Simulation summary

Compound; Symmetry; Theory; Result
Sr2CdIrO6; P21/c, no. 14; r2SCAN; net magnetization 0.0 Bohr magnetons per atom
HfZrSb; I4/mmm, no. 139; r2SCAN; enthalpy of formation -0.7 eV per atom